Computed values

ZnS (wurtzite), Ca content 4.17% of cation sites, σ = 0, monodomain, single SQS configuration, Zn46Ca2S48 by DFT (LDA) (remark: not checked against measurements) -> piezoelectric constant d33 3.9 pm/V, piezoelectric constant d31 -2.1 pm/V, piezoelectric constant d15 -4.7 pm/V, piezoelectric constant d33,f of a clamped film (along c) 2.24 pm/V
wurtzite beryllium oxide, He_i, in the energetically most favorable arrangement on its migration route by DFT-HSE06 (remark: not checked against measurements) -> lowest principal value of the elastic dipole (positive if it expands the crystal) (charge 0) 5.7 eV, middle principal value of the elastic dipole (positive if it expands the crystal) (charge 0) 6.3 eV, highest principal value of the elastic dipole (positive if it expands the crystal) (charge 0) 6.3 eV
initially clean (100) surface of cubic TaN after 2.6 N per nm² were each replaced by 3 Cl, removal of one surface atom as TaCl5(g), surface unit cell of 0.77 nm² by r2SCAN+rVV10 (remark: not checked against measurements; an upper bound; r2SCAN+rVV10's magnetism here may be an artefact; the starting surface has a lower form) -> removal energy (at the easiest site found, with any ligands taken from the surface) 6.73 eV
alpha-quartz silica, C_Si-V_O complex, overall spin moment 0 μB when the defect charge is +2, 1 μB when it is +1, metastable arrangement when it is +2 by DFT-r2SCAN (remark: one charge is never the lowest (negative U); the carrier changes its orbital on the way; one vibration describes it poorly; such barriers missed their lab check, and real ones can be far lower) -> Marcus capture barrier (electron capture at charge +2) 0.42 eV, classical capture barrier from the configuration-coordinate curves (hole capture at charge +1) 0.00 eV, Marcus capture barrier (hole capture at charge +1) 0.01 eV
otherwise adsorbate-free InN(10-10) surface, reaction H2(g) + CH3* → H* + CH4(g) (exchange with a surface group; the molecule's H atom bonds to the surface group's C atom, and the rest of the molecule stays on the surface) at a surface In atom, neighbouring N site occupied by H, cell area 1.61 nm² by RPBE//r2SCAN+rVV10 (remark: not checked against measurements) -> adsorption energy before reaction (negative if bound) 0.05 eV, reaction energy (from the separated reactants to the separated products) -0.07 eV, reaction energy (from the separated reactants to the adsorbed products, before desorption) 0.04 eV, desorption energy of the gaseous product -0.10 eV
rock-salt magnesium oxide, Ga_Mg-Li_Mg complex, charge +1, spin 1/2, about Cs symmetry, nucleus: Ga with 6 O at 1.99 to 2.06 Å, part of the defect, 3.61 Å from the atom with the most spin by r2SCAN on HSE06 geometries (remark: HSE06, which gave the structure, may spread the hole too far) -> quadrupole coupling eQVzz/h of ⁶⁹Ga -3.03 MHz, net spin on the atom (in its Voronoi cell) -0.001 electrons
diamond cubic silicon (Fd-3m), Au_Si-Mn_i complex, net charge 0, S = 2 spin state, roughly Cs-symmetric by DFT-HSE06 (remark: sensitive to the k-mesh) -> net spin on all the Au atoms -0.12 electrons, net spin on all the Mn atoms 4.13 electrons, net spin on all the Si atoms -0.01 electrons
tungsten (W) (Pm-3n), Cl interstitial migration, Cl in 5-fold W coordination at the rate-determining saddle point for three-dimensional diffusion by DFT-r2SCAN -> shortest Cl-W distance 2.15 Å, distance of Cl from the nearest ideal W site 1.49 Å, length of Cl's hop 1.27 Å
scission of the B–O bond in the borosilicate glass model cluster B(OH)2-OSi(OH)3 by aqueous OH⁻, with 2 extra explicit water molecules and 1 M etchant, via an associative route by ωB97M-V/SMD//B3LYP-D4 (remark: this method missed its lab check) -> electronic energy of the product complex relative to the separated reactants -99.8 kJ/mol
the gas-phase protolysis GeCl3F + HF → GeCl2F2 + HCl by PBE0-D3(BJ)//ωB97X-D3(BJ) -> reaction enthalpy at 298 K 9.6 kJ/mol
a-InGaZnO4 at a low density of 4.75 g/cm³, O atom (neighbours Zn at 1.89 Å (which has 4 O), In at 2.06 Å (5 O), In at 2.10 Å (5 O)), pristine, quenched model 5, 1 eV broadening, energies calibrated against the measured ZnO peak by r2SCAN with a full core hole (remark: such values missed their lab check; a learned potential made the glass) -> onset of the O K-edge absorption (where the cross-section reaches 0.25 Mb) 531.41 eV, centroid of the O K-edge absorption (over 528 to 548 eV) 538.22 eV, peak energy of the O K-edge absorption (1st of 4 peaks) 533.5 eV, peak energy of the O K-edge absorption (2nd of 4 peaks) 536.3 eV, peak energy of the O K-edge absorption (3rd of 4 peaks) 538.5 eV, peak energy of the O K-edge absorption (4th of 4 peaks) 542.3 eV
first transition state in the aqueous cleavage of the Si-Si bond of SiF3-SiH2PH2 (a cluster model of phosphorus-doped silicon) by HF, 3 further explicit waters, etchant at 1 mol/L, associative path; at this point: Si-F forms, Si-O forms and H transfer by ωB97M-V/SMD//B3LYP-D4 -> Si-Si Wiberg bond order (bond to the leaving group) 0.87, intrinsic atomic orbital charge on the central Si 1.63 e, intrinsic atomic orbital charge on the leaving Si 0.30 e
reaction NiCp2(g) + 10 NH3(g) → Ni(s) + 10 HCN(g) + 15 H2(g) by CCSD(T) with measured sublimation enthalpies -> reaction enthalpy at 298 K 15.45 eV
near-interface Si-O bond (regular, non-defective) in the SiO2/Si0.5Ge0.5(001) stack, Si0.5Ge0.5 strained to Si, 0.8 Å into the amorphous SiO2 from interface 1, total charge 0, reaction: among the atoms of Si-O + H2O, a step that breaks O-H and forms Si-O, Si-O and O-H by r2SCAN + transition-state theory with a kT/h prefactor (remark: one path at one site in one model; a more direct path may be much lower; not checked against measurements) -> log10 of the zero-point-corrected forward rate per second (at 125 °C) -13.7, log10 of the zero-point-corrected forward rate per second (at 400 °C) -2.6, log10 of the zero-point-corrected reverse rate per second (at 125 °C) 3.3, log10 of the zero-point-corrected reverse rate per second (at 400 °C) 7.4
the gas-phase ion-pair formation e⁻ + TiH(vinyl)3 → Ti(vinyl)3⁺ + H⁻ + e⁻ by r2SCAN-D4//ωB97X-D3(BJ) (remark: not checked against measurements) -> thermochemical threshold energy at 0 K 7.88 eV
rearranged form of amorphous Al2O3 with F, recoil ejection of AlF from the surface, kick along the outward normal to the group AlF as a whole, which has 3 Al-O bonds to the surface and whose Al lies 1.40 Å below the highest atom, 1.11 nm² cell at 0 K by r2SCAN molecular dynamics (remark: not checked against measurements; a learned potential made the glass; the threshold for a recoil of one of its atoms alone could be quite different) -> threshold recoil energy 17.8 eV, ratio of the threshold recoil energy to the frozen-atom removal energy 1.64